Computed values

| crystal | space group | system | functional | remark | result |
|---|---|---|---|---|---|
| hexagonal TaNbP2 | P-6m2 | at 8 GPa | r2SCAN+rVV10 | - | lowest ω_opt(Γ) (< 0 if imaginary) 197.4 cm-1 |
| orthorhombic InSc2N3 | Immm | fixed YSc2N3 cell | PBEsol | - | lowest ω_opt(Γ) (< 0 if imaginary) 119.6 cm-1 |
| trigonal PdTe2 | P-3m1 | (0001) plane strained biaxially by +1% | PBE | - | lowest ω_opt(Γ) (< 0 if imaginary) 70.26 cm-1 |
| Tl2Ga2SbBi3 | Pm | - | MACE-MPA-0 (machine-learned potential) | - | lowest ω_opt(Γ) (< 0 if imaginary) 20.03 cm-1 |
| hexagonal ScRe6Ge6 | P6/mmm | - | MACE-MPA-0 (machine-learned potential) | - | lowest ω_opt(Γ) (< 0 if imaginary) -51.77 cm-1 |
| trigonal Zr3W3Al2C4 | P-3m1 | - | PET-OMat-S (machine-learned potential) | - | lowest ω_opt(Γ) (< 0 if imaginary) 49.92 cm-1 |
| rhombohedral LiBTe2 | R3m | - | PBEsol | - | lowest ω_opt(Γ) (< 0 if imaginary) 24.87 cm-1 |
| trigonal Te | - | - | PBEsol+D3 | - | lowest ω_opt(Γ) (< 0 if imaginary) 77.18 cm-1 |
| elpasolite Cs2LiLaCl6 | - | at 1 GPa | PBE | - | lowest ω_opt(Γ) (< 0 if imaginary) 18.21 cm-1; average high-frequency dielectric constant 2.928 |
| tetragonal Ca2SnTiO6 | P4/mmm | - | AM05 | - | lowest ω_opt(Γ) (< 0 if imaginary) -164.1 cm-1 |
| rhombohedral HgMgSeTe | R3m | +2.25% shear deformation between [11-20] and [0001] | CHGNet 0.3.0+D3(BJ) (machine-learned potential) | doubtful: it relaxed to a cell whose proportions differ from the given one's by over 8% | lowest ω_opt(Γ) (< 0 if imaginary) 15.90 cm-1 |
| Mo2Ru3Co | Cm | - | SevenNet-l3i5 (machine-learned potential) | - | lowest ω_opt(Γ) (< 0 if imaginary) 72.34 cm-1 |
| α-Hf | - | - | r2SCAN | - | lowest ω_opt(Γ) (< 0 if imaginary) 87.72 cm-1 |
| monoclinic HfSnS4 | P2/m | (100) plane strained biaxially by +1.5% | PBE+D3(BJ) | - | lowest ω_opt(Γ) (< 0 if imaginary) 45.19 cm-1 |
| SiGe | Pmm2 | - | PET-OMat-S (machine-learned potential) | - | lowest ω_opt(Γ) (< 0 if imaginary) 96.79 cm-1 |
| Mn3Co2Ni | P-3m1 | - | SevenNet-0 (machine-learned potential) | - | lowest ω_opt(Γ) (< 0 if imaginary) 77.86 cm-1 |